According to r²SCAN, Au<sub>2</sub>SnSb (space group R-3m) has a frequency of the lowest Γ-point optical mode (negative values denote imaginary frequencies) of 81.59 cm^-1.

According to PBEsol, AlSb (space group F-43m) (sheared by +1.5% between the [110] and [001] axes) has a frequency of the lowest Γ-point optical mode (negative values denote imaginary frequencies) of 310.9 cm^-1.

At the HSE06 level, Al<sub>4</sub>NP<sub>2</sub>Bi (space group Pmm2) shows a frequency of the lowest Γ-point optical mode (negative values denote imaginary frequencies) of 40.17 cm^-1.

At the MACE-MPA-0 (machine-learned potential) level, Sc<sub>3</sub>HfAl<sub>8</sub> (space group P3m1) shows a frequency of the lowest Γ-point optical mode (negative values denote imaginary frequencies) of 96.50 cm^-1.

According to PBEsol, ordered AlAs<sub>0.2</sub>Sb<sub>0.8</sub> (space group R3m) has a frequency of the lowest Γ-point optical mode (negative values denote imaginary frequencies) of 37.46 cm^-1, a lattice thermal conductivity (κ<sub>xx</sub> + κ<sub>yy</sub> + κ<sub>zz</sub>)/3 at 300 K of 26.61 W/(m·K), a phonon thermal conductivity κ<sub>ph</sub> in the plane normal to c at 300 K of 28.80 W/(m·K) and an average κ<sub>L</sub> at 300 K (isotopically pure) of 27.03 W/(m·K).

According to r²SCAN, L11 PtCu (space group R-3m) ((11-20) biaxial strain, ε<sub>∥</sub> = +4.5%, ε<sub>⊥</sub> = 0) has a frequency of the lowest Γ-point optical mode (negative values denote imaginary frequencies) of 83.95 cm^-1.

According to PBEsol, Ba2TlSbO6 (space group I4/m) has a frequency of the lowest Γ-point optical mode (negative values denote imaginary frequencies) of 24.04 cm^-1.

At the HSE06 level, HfSb<sub>2</sub> (space group P4/nmm) (sheared by +6.75% between the [110] and [001] axes) shows a frequency of the lowest Γ-point optical mode (negative values denote imaginary frequencies) of 61.14 cm^-1.

At the PBEsol level, LaTeF (space group P-6m2) shows a frequency of the lowest Γ-point optical mode (negative values denote imaginary frequencies) of 113.7 cm^-1, a lattice thermal conductivity (κ<sub>xx</sub> + κ<sub>yy</sub> + κ<sub>zz</sub>)/3 at 300 K of 6.197 W/(m·K), a phonon thermal conductivity κ<sub>ph</sub> in the plane normal to c at 300 K of 5.798 W/(m·K), a c-axis component of the lattice thermal conductivity tensor at 300 K of 6.995 W/(m·K) and an average κ<sub>L</sub> at 300 K (isotopically pure) of 6.391 W/(m·K).

At the PET-OMAD-S (machine-learned potential) level, ZrGe (space group Cmcm) (+1.5% isotropic strain within the (001) plane) shows a frequency of the lowest Γ-point optical mode (negative values denote imaginary frequencies) of 96.35 cm^-1.

According to PBEsol, CsC (space group P-62m) has a frequency of the lowest Γ-point optical mode (negative values denote imaginary frequencies) of -42.07 cm^-1, a relative permittivity ε<sub>r</sub> (electronic contribution, averaged over directions) of 3.246, a zero-frequency electronic refractive index (directional average) of 1.802 and a birefringence Δn (n<sub>e</sub> − n<sub>o</sub>) of 0.072.

At the r²SCAN level, CN (space group Pnnm) (+1% uniaxial strain along [010]) shows a frequency of the lowest Γ-point optical mode (negative values denote imaginary frequencies) of 301.8 cm^-1.

According to PBEsol, ordered In<sub>0.5</sub>Al<sub>0.5</sub>Sb (space group Pmm2) has a frequency of the lowest Γ-point optical mode (negative values denote imaginary frequencies) of 32.60 cm^-1, a lattice thermal conductivity (κ<sub>xx</sub> + κ<sub>yy</sub> + κ<sub>zz</sub>)/3 at 300 K of 9.412 W/(m·K) and an average κ<sub>L</sub> at 300 K (isotopically pure) of 9.467 W/(m·K).

At the PBEsol level, CdZn<sub>4</sub>SSe<sub>4</sub> (space group Imm2) shows a frequency of the lowest Γ-point optical mode (negative values denote imaginary frequencies) of 40.60 cm^-1, a lattice thermal conductivity (κ<sub>xx</sub> + κ<sub>yy</sub> + κ<sub>zz</sub>)/3 at 300 K of 6.764 W/(m·K) and an average κ<sub>L</sub> at 300 K (isotopically pure) of 6.941 W/(m·K).

According to HSE06, BaLa<sub>2</sub>SnO<sub>6</sub> (space group R3) (using the SrLa<sub>2</sub>SnO<sub>6</sub> cell parameters) has a frequency of the lowest Γ-point optical mode (negative values denote imaginary frequencies) of 99.39 cm^-1.

According to PET-MAD-S 1.6+D3(BJ) (machine-learned potential), Cs2SrPb2Se2S2 (space group C2/m) has a frequency of the lowest Γ-point optical mode (negative values denote imaginary frequencies) of 25.95 cm^-1.

At the rVV10 level, HfSSe (space group P3m1) (-1.6% isotropic strain within the (0001) plane) shows a frequency of the lowest Γ-point optical mode (negative values denote imaginary frequencies) of 18.88 cm^-1.

At the PBEsol level, TaZrC (space group P3m1) shows a frequency of the lowest Γ-point optical mode (negative values denote imaginary frequencies) of 137.2 cm^-1.

According to r²SCAN, Hg<sub>2</sub>Mg<sub>4</sub>SeTe<sub>5</sub> (space group P3m1) has a frequency of the lowest Γ-point optical mode (negative values denote imaginary frequencies) of 15.92 cm^-1.

At the SevenNet-0+D3(BJ) (machine-learned potential) level, K2Al2Se3Te (space group C2) shows a frequency of the lowest Γ-point optical mode (negative values denote imaginary frequencies) of 35.10 cm^-1.

At the HSE06 level, Zr<sub>2</sub>TiMo<sub>3</sub>N<sub>6</sub> (space group P312) shows a frequency of the lowest Γ-point optical mode (negative values denote imaginary frequencies) of -152.8 cm^-1.

At the r²SCAN level, Cd<sub>3</sub>In<sub>3</sub>P<sub>3</sub>Se<sub>2</sub>S (space group Cm) shows a frequency of the lowest Γ-point optical mode (negative values denote imaginary frequencies) of 44.49 cm^-1.

According to PET-OMat-S (machine-learned potential), Ta<sub>2</sub>MoSi<sub>6</sub> (space group C222) has a frequency of the lowest Γ-point optical mode (negative values denote imaginary frequencies) of 127.2 cm^-1.

According to r2SCAN+D3(BJ), LaAlSb<sub>2</sub>S<sub>6</sub> (space group R3m) has a frequency of the lowest Γ-point optical mode (negative values denote imaginary frequencies) of -46.02 cm^-1.